Relaxed structures from a DFT study of interstitial O near the interface of SiO2 on Si0.5Ge0.5(001) strained to Si

They can include metastable forms and reference structures, such as a clean host or a free molecule. Learned potentials proposed many of the starting structures, and made any amorphous part.

A periodic cell (Ge88H12O139Si178, charge -2), relaxed in HSE06:
417
Lattice="10.8886 10.8886 0 -10.8886 10.8886 0 0.5626 0.159 30.5215" pbc="T T T"
O -8.048 8.095 0.206
O 2.875 8.155 0.156
O -2.503 2.663 0.284
O -2.464 13.618 0.305
Si -7.001 9.359 0.522
Si 1.707 7.074 0.597
Si 3.95 9.311 0.638
Si -3.57 12.44 0.611
Si -6.461 15.045 0.581
Si 1.677 17.94 0.622
Si -1.744 9.089 0.72
Si -9.509 12.074 0.739
Si 1.327 12.111 0.696
Si 4.437 15.04 0.652
Si -3.392 7.336 0.779
Si 7.305 12.415 0.786
Si -3.358 18.226 0.78
Si -1.721 19.991 0.767
Si -1.428 3.776 0.862
Si -1.384 14.703 0.869
Si 2.834 5.39 1.859
Ge 5.638 8.213 1.946
Ge -5.306 8.253 1.882
Si 2.819 16.271 1.89
Si -2.573 5.489 2.014
Ge 0.133 8.22 1.958
Si -2.637 10.82 2.038
Si 2.809 10.86 2.009
Ge -5.167 13.628 1.963
Si -2.555 16.385 2.03
Ge 0.139 19.102 2.006
Si -8.078 10.8 2.057
Si 8.308 10.813 2.141
Ge 5.735 13.667 2.07
Ge 0.141 2.611 2.161
Ge 0.141 13.509 2.185
Ge -6.662 6.78 3.297
Ge 4.215 6.759 3.308
Ge -6.673 12.26 3.332
Si 1.557 4.071 3.378
Ge -1.171 6.787 3.436
Si -4.015 9.537 3.427
Si 1.49 9.532 3.424
Ge 4.214 12.268 3.366
Si -3.884 14.998 3.421
Si 1.564 14.951 3.405
Si -3.862 4.151 3.487
Si -9.411 9.537 3.479
Si 6.892 9.542 3.486
Ge -1.29 12.138 3.51
Ge -1.178 17.682 3.468
Ge 9.647 12.161 3.571
Si 2.878 8.165 4.747
Ge 0.19 5.383 4.835
Si -8.011 8.153 4.759
Si -2.59 8.202 4.776
Ge -5.343 10.886 4.836
Si -7.986 13.641 4.781
Si -2.575 13.636 4.832
Si 2.894 13.639 4.814
Ge -5.32 16.293 4.805
Ge 5.551 16.323 4.827
Si -2.588 19.077 4.822
Si -2.561 2.759 4.865
Ge 0.129 10.802 4.897
Ge 5.538 10.888 4.866
Ge 0.189 16.267 4.852
Ge 0.135 21.685 4.957
Ge -3.911 6.819 6.211
Ge 1.574 6.797 6.214
Si -6.725 9.512 6.2
Si 4.156 9.506 6.212
Ge 1.536 12.246 6.218
Ge -9.33 12.26 6.224
Ge -3.925 12.261 6.233
Si -1.228 14.941 6.235
Si -6.693 14.97 6.225
Si 4.202 14.972 6.241
Ge -3.922 17.684 6.22
Ge 1.577 17.681 6.228
Si -1.213 4.068 6.251
Si -1.282 9.483 6.258
Ge 6.967 12.269 6.251
Si -1.292 20.376 6.296
Si -2.578 5.407 7.613
Si 2.88 5.414 7.647
Ge -5.313 8.211 7.621
Ge 0.144 8.162 7.624
Ge 5.568 8.198 7.625
Si -8.035 10.844 7.626
Si 2.839 10.84 7.626
Si -2.595 10.859 7.643
Ge -5.303 13.651 7.638
Si -2.58 16.279 7.615
Ge 0.146 19.045 7.638
Ge 0.162 2.737 7.66
Si 8.282 10.861 7.667
Ge 0.149 13.619 7.654
Ge 5.586 13.654 7.654
Si 2.877 16.297 7.66
Si 1.55 4.074 9.05
Ge -1.239 6.769 9.03
Si -3.939 9.539 9.044
Si 1.508 9.512 9.035
Ge -6.704 12.248 9.013
Ge 4.176 12.243 9.011
Si -3.904 14.968 9.045
Si 1.542 14.952 9.048
Si 6.992 14.978 9.046
Ge -1.244 17.649 9.031
Si 1.514 20.406 9.033
Ge 4.199 6.81 9.068
Si 6.937 9.533 9.052
Ge -1.259 12.236 9.067
Ge 9.633 12.244 9.071
Ge 4.207 17.702 9.062
Ge 0.151 5.386 10.45
Si -2.593 8.167 10.397
Si 8.289 8.161 10.396
Ge -5.329 10.891 10.444
Ge 5.547 10.886 10.447
Si -8.004 13.63 10.447
Si 2.879 13.623 10.447
Ge 0.147 16.265 10.448
Si 2.841 8.206 10.46
Ge 0.139 10.834 10.465
Si -2.594 13.639 10.475
Si 8.298 13.646 10.479
Ge -5.278 16.3 10.461
Ge 5.613 16.303 10.462
Si 2.846 19.094 10.455
Ge 0.143 21.726 10.464
Si -1.293 9.482 11.812
Si 9.595 9.481 11.801
Si -6.728 9.579 11.844
Ge -9.328 12.239 11.85
Si -1.23 4.075 11.876
Si 4.22 4.074 11.857
Ge -3.882 6.808 11.869
Ge 1.535 6.777 11.861
Si 4.154 9.576 11.853
Ge 1.559 12.23 11.852
Ge -3.976 12.287 11.885
Ge 6.907 12.287 11.879
Si -1.235 14.958 11.874
Si 4.22 14.958 11.85
Ge -3.888 17.693 11.871
Ge 1.538 17.658 11.851
Ge 0.061 8.123 13.221
Ge -5.319 8.242 13.186
Ge 5.566 8.24 13.191
Si -2.662 10.8 13.18
Si 8.226 10.8 13.169
Ge 0.169 13.608 13.246
Ge 0.06 19.006 13.204
Ge 0.175 2.728 13.252
Si -2.546 5.414 13.29
Si 2.916 5.408 13.26
Si -8.025 10.888 13.322
Si 2.859 10.884 13.332
Si -2.551 16.3 13.289
Si 2.914 16.285 13.254
Ge -5.342 13.684 13.373
Ge 5.542 13.681 13.375
Ge -1.28 12.139 14.507
Ge 9.609 12.137 14.497
Si 1.457 20.334 14.545
Si 1.586 4.072 14.647
Ge 4.253 6.856 14.635
Si 1.453 9.453 14.569
Si 6.908 9.534 14.65
Si 1.586 14.942 14.639
Ge 4.259 17.734 14.617
Si -3.99 9.537 14.655
Si -3.881 15.037 14.736
Si 7.012 15.033 14.731
Ge -1.26 6.785 14.768
Ge -6.731 12.287 14.829
Ge 4.153 12.284 14.837
Ge -1.254 17.669 14.757
Si 0.038 10.725 15.88
Si 8.371 13.546 15.949
Si 0.05 21.611 15.857
Si 2.793 8.175 15.987
Si -2.529 13.544 15.952
Si 2.792 19.051 15.958
Ge 0.244 5.39 16.085
Ge -5.079 5.709 16.115
Ge 5.813 5.72 16.124
Si -2.661 8.233 16.078
Si 8.245 8.235 16.073
Ge 0.239 16.259 16.065
Si 3.008 3.003 16.221
Ge -5.283 10.875 16.172
Ge 5.62 10.876 16.165
Si 2.982 13.87 16.238
O 1.078 0.881 16.581
O 1.053 11.751 16.646
Si -0.811 3.608 17.223
Si -0.827 14.498 17.226
Si 9.43 9.751 17.348
Si 4.22 15.481 17.349
Si 4.223 4.612 17.365
Si 1.816 6.59 17.413
Si -6.922 9.588 17.356
Si 3.989 9.604 17.37
Si -1.481 9.749 17.354
Si -3.589 12.057 17.408
Si 7.314 12.053 17.4
Si 1.821 17.457 17.371
Si 0.799 2.006 17.714
O 2.288 2.659 17.707
O 2.259 13.548 17.727
Ge -3.967 7.182 17.781
Ge 6.945 7.183 17.783
Si 0.766 12.892 17.763
O 3.058 5.643 17.912
O -2.49 10.936 17.891
O 8.418 10.936 17.888
O 3.063 16.523 17.891
H -7.842 10.548 18.022
H 3.084 10.573 18.043
H -1.243 4.003 18.574
O -5.877 14.872 18.637
H -1.273 14.929 18.56
O 5.014 14.854 18.622
O 1.1 7.223 18.729
O -0.909 8.951 18.661
O -4.09 12.919 18.694
O 6.805 12.901 18.695
O 1.097 18.09 18.68
O -0.899 19.837 18.662
Si -5.576 8.551 18.908
Si 5.348 8.561 18.908
O 0.324 1.233 19.048
O 0.261 12.156 19.104
O -3.337 4.474 19.381
Si -4.57 14.298 19.389
Si 6.327 14.293 19.367
O -3.349 15.374 19.419
Si -0.25 18.558 19.426
O -1.292 6.42 19.453
Si -0.267 7.689 19.454
O -1.29 17.305 19.467
Si -2.868 6.02 19.641
O -5.007 9.86 19.72
O 5.953 9.856 19.734
Si -2.869 16.916 19.666
O -6.128 7.517 20.058
O 4.778 7.541 20.061
Si 0.061 1.256 20.639
Si 0.017 12.156 20.709
O 0.098 8.186 20.94
O -5.032 13.991 20.882
O 5.874 14 20.87
O 0.181 19.045 20.901
O 9.363 12.087 21.011
O -1.541 12.116 21.137
O 0.706 2.619 21.174
O -3.13 6.297 21.224
Si -5.225 10.41 21.242
Si 5.665 10.422 21.23
O -10.161 10.788 21.233
O 0.717 13.509 21.212
O -3.132 17.229 21.242
O 0.71 10.791 21.259
O -6.215 11.68 21.328
O 4.678 11.693 21.274
O -7.601 13.854 21.539
O 3.298 13.889 21.516
Si -6.295 7.668 21.671
Si 4.592 7.688 21.671
Si 4.744 13.244 21.737
O -3.801 10.85 21.778
O 7.072 10.901 21.836
Si -6.139 13.233 21.777
O 1.633 4.979 21.902
Si 0.033 9.477 21.929
Si 0.076 20.335 21.869
O 3.07 7.281 22.012
O 1.614 15.856 21.98
O 3.077 18.142 22.029
Si 1.817 3.361 22.078
O -5.94 9.198 22.059
O 4.951 9.225 22.059
O 9.384 9.718 22.111
Si 8.626 11.145 22.117
Si 1.828 14.237 22.115
O -1.509 9.781 22.266
Si -2.313 11.204 22.281
O -5.315 6.686 22.485
O 5.568 6.721 22.5
Si -3.829 6.095 22.678
Si -3.834 17.012 22.7
Si 2.356 6.085 22.837
Si 2.369 16.965 22.881
O -3.882 4.535 23.122
O -3.878 15.463 23.14
O 0.834 9.15 23.282
O -5.64 13.443 23.291
O 5.255 13.401 23.263
O 0.82 20.054 23.258
O 1.528 2.85 23.577
O 3.498 5.273 23.632
O 8.777 11.829 23.56
O 1.624 13.667 23.599
O -2.345 11.914 23.67
O 3.517 16.14 23.658
O -3.082 6.907 23.85
O 1.35 6.69 23.931
O -3.106 17.872 23.863
O 1.392 17.614 23.98
Si -4.62 14.392 24.135
Si 6.241 14.378 24.101
H 1.977 3.255 24.325
H 2.004 14.088 24.375
Si 0.698 8.068 24.467
Si 0.717 18.995 24.473
O -0.826 7.753 24.8
O -0.817 18.686 24.782
O 7.258 13.448 24.934
Si 8.138 12.098 25.01
O -3.642 13.512 25.002
Si 3.954 5.132 25.167
Si -2.25 7.166 25.216
O 5.383 15.224 25.173
O -5.518 15.286 25.155
Si 3.962 15.981 25.194
Si -2.247 18.126 25.213
O -3.611 10.647 25.339
Si -2.773 12.13 25.329
O 7.229 10.819 25.444
O -1.153 12.41 25.675
O 2.767 4.227 25.815
O 4.078 6.585 25.85
O 1.429 8.608 25.781
O 2.803 15.057 25.842
O 1.422 19.603 25.765
O 4.074 17.412 25.891
O -2.067 5.744 25.995
O 9.367 12.336 26.025
O -2.097 16.731 26.017
O -2.943 8.225 26.207
O 7.993 8.381 26.169
O -5.431 8.752 26.163
O 5.477 8.85 26.183
Si -3.978 9.476 26.38
Si 6.918 9.562 26.425
H -7.981 10.637 26.446
H 2.848 10.619 26.356
O 0.797 2.686 26.66
O 0.869 13.547 26.758
Si -6.31 7.647 26.946
Si 4.598 7.685 26.913
Si 2.19 9.443 26.934
Si -8.677 9.46 26.97
Si 2.075 3.565 27.116
O -3.026 12.346 27.089
Si -0.685 13.08 27.051
Si -0.683 2.227 27.157
Si 2.101 14.452 27.17
O -1.395 14.515 27.427
O -1.481 3.594 27.528
Si -1.859 5.176 27.494
Si -1.853 16.053 27.47
O -7.62 8.371 27.558
O 3.315 8.43 27.556
O -7.731 13.512 27.831
O -3.987 10.105 27.873
O 6.941 10.165 27.936
O 3.21 13.531 27.897
O -5.645 15.163 27.891
O 5.504 6.907 28.016
O 5.387 15.042 27.954
O 1.651 4.759 28.105
O -5.451 6.831 28.062
O 1.151 9.919 28.074
O -5.393 12.488 28.113
O 1.704 15.695 28.117
O 1.122 20.825 28.074
O -0.652 6.028 28.191
Si -3.97 11.702 28.212
O -0.665 16.916 28.203
O -3.224 5.382 28.323
O -0.511 12.014 28.291
O 5.456 12.351 28.287
O -3.24 16.214 28.294
O -0.493 1.168 28.371
Si -6.264 13.761 28.465
Si 4.656 13.727 28.558
Si -4.817 16.378 28.571
Si 6.087 16.355 28.622
Si 0.157 10.754 29.039
Si 6.206 11.114 29.019
Si 0.618 5.528 29.067
Si 11.066 10.756 29.089
Si 0.622 16.426 29.06
O -0.924 9.715 29.674
O 9.951 9.748 29.716
O -3.4 11.973 29.709
O 1.45 6.71 29.791
O 5.134 10.218 29.842
O 1.397 17.624 29.815
H -3.078 7.219 29.871
O -5.959 10.367 29.857
H -3.079 18.13 29.874
O 7.292 11.777 30.006
O -6.438 14.077 30.049
O 0.033 4.492 30.148
O 4.493 14.026 30.141
O 0.082 15.374 30.147
O -5.073 16.301 30.184
O 5.831 16.263 30.229
H 2.579 2.239 30.301
H 2.524 13.163 30.254
O -9.908 11.229 30.399
O 0.954 11.248 30.359
